Ru6In5Sn (space group Cmmm), under biaxial strain of +2% in the (001) plane by v2-sregTM -> density of states within about 0.4 eV of the Fermi energy 0.977 states/eV per atom
BeZn2Se2Te (space group P3m1), under biaxial strain of +2.25% in the (10-10) plane, other dimensions fixed by PET-OMAD-S+D3(BJ) (machine-learned potential) -> strain energy 10.18 meV atom⁻¹, half-trace of the in-plane stress tensor (compression negative) 3.199 GPa
HfRh5 (space group Cmmm), +3% biaxial strain in the (100) plane by r²SCAN -> calculated energy band gap 0.0 eV
Fe5B2Ga (space group I4/mcm) by GGA-PBEsol -> heat of formation -0.2 eV per atom
Ti3NbCoAl5 (space group P4mm) by GGA-PBEsol -> density of states within about 0.2 eV of the Fermi energy 0.731 states/eV per atom
rutile SnO2, in the ZrO2 lattice by MS2 -> calculated energy band gap 0.8 eV [expt.: unstrained SnO2 (rutile, P42/mnm): band gap = 3.6 eV (direct, low temperature)]
CrSn2 (space group P6222) by PET-OMat-S (machine-learned potential) -> lowest optical-branch frequency at the BZ center (negative for an imaginary mode) -44.51 cm-1
YInCl6 (space group C2/c) by r2SCAN+D3(BJ) -> 50th-percentile optical transition energy 9.258 eV, ΔE vs. C2 order -5.689 meV atom⁻¹
DyGaH4F2 (space group I4/mmm) by GGA-PBEsol -> heat of formation -1.1 eV per atom
PbGe2Si5 (space group Pmm2), at a pressure of 4 GPa by GFN1-xTB (tight binding) -> cell volume per atom 23 Å^3/atom
Ga2Ti2O7 (space group C2/m) by SCAN+rVV10 -> calculated energy band gap 3.4 eV
AuAlSe2 (space group R-3m) by rev-vdW-DF2 -> heat of formation -0.5 eV per atom
BaV4O6 (space group P4/mmm) by GGA-PBEsol -> cell volume per atom 11 Å^3/atom
Sc3NiGa2Al3 (space group P-62m) by SevenNet-l3i5 (machine-learned potential) -> heat of formation -0.7 eV per atom
SiC (space group I-4) by r²SCAN -> mass per unit volume 3.089 g/cm^3, average nearest-neighbor distance ⟨d_NN⟩ 1.797 Å, length of lattice vector a 6.968 Å, unit-cell parameter c 4.439 Å, average distance from the C site to its 4 nearest neighbors 1.822 Å [expt.: SiC (6H, P63mc): density = 3.217 g/cm³ (X-ray)]
Nb4W2Mo3 (space group P-3m1) by revTPSS -> density of states within about 0.2 eV of the Fermi energy 0.570 states/eV per atom